DFT results

Within DFT-r2SCAN, trigonal N2 Sc1 Y1 [P3m1, #156] (on the lattice of ScInN2) is found to have a computed direct gap Eg,dir of 3.286 eV. Within HSE06@PBE, trigonal Cd3 Mg3 S5 Se1 [P3m1, #156] (+6.75% shear strain between [1-100] and [11-20]) is found to have a computed direct gap Eg,dir of 2.391 eV.